ordered Mg0.5Cd0.5Te(110) surface in Pmn21, 11.9 Å film
functional: PBEsol
calculated band gap: 1.81 eV

Co2Ag2Cu(11-20) surface in R3m, 5.3 Å film
functional: PBEsol
surface energy: 1.49 J/m2

Zr3SSe5 in Cm
functional: evGW0@r2SCAN
calculated band gap: 1.16 eV

Hf2ZrNbS8 in Pm, neutral S vacancy (site 5 of 8), 24-atom cell
functional: TASK
density of states within about 0.4 eV of the Fermi level: 0.390 states/eV per atom

akimotoite (MgSiO3) in R-3, In substituting for Si, 1 in 8
functional: HSE06
calculated widest gap near the Fermi level: 6.300 eV
calculated gap between filled and empty levels: 0.000 eV
net spin moment of the cell: 1 μB
largest spin moment on one atom: 0.101 μB
measured: undoped MgSiO3 (enstatite, Pbca): band gap = 8.8 eV (300 K, normal-incidence specular reflectance)

Rb2NaMnO4 in P21/m, (010) surface, 8.9 Å film
functional: HSE06
largest spin moment on one atom: 1.637 μB

Mg2NbIn in P4/mmm, neutral In vacancy, 32-atom cell
functional: HSE06
density of states within about 0.4 eV of the Fermi level: 0.360 states/eV per atom

Au12Ag3Cu in P4/mmm
functional: r²SCAN
lattice constant a: 4.117 Å
lattice constant c: 16.15 Å

CaTiSb2 in R-3m, substitutional Nb on the Ti site, 1 in 7
functional: r2SCAN+SOC
density of states within about 0.4 eV of the Fermi level: 0.456 states/eV per atom

Ga6AlAs5Sb2 in P1, Se substituting for Sb (next to 3 Al and 1 Ga), 1 in 6
functional: r²SCAN
remark: doubtful
substitution energy: -0.72 eV

RuPt8 in I4/mmm
functional: PBEsol
remark: without LO-TO splitting
highest zone-center phonon frequency: 184 cm-1

Rb2P2MnS6(010) surface in P21/c, 18.3 Å film
functional: GAM
electron affinity: 2.52 eV

TaIr2Cu(100) surface in I4/mmm, 4.0 Å film
functional: rev-vdW-DF2
remark: doubtful: it includes the strain energy of another functional's geometry
surface energy: 3.03 J/m2

Li4OBr2 in I4/mmm, substitutional Pt on the Li site (10-fold site), 1 in 36
functional: r2SCAN+D3(BJ)
net spin moment of the cell: 1 μB
largest spin moment on one atom: 0.517 μB

Ti6NiBi2 in P31m, neutral Ti vacancy (13-fold site), 27-atom cell
functional: HSEsol
density of states within about 0.4 eV of the Fermi level: 0.706 states/eV per atom

Ag5Pb2O6 in P-31m, substitutional Sb on the Pb site, 1 in 4
functional: revTPSS
density of states within about 0.4 eV of the Fermi level: 0.080 states/eV per atom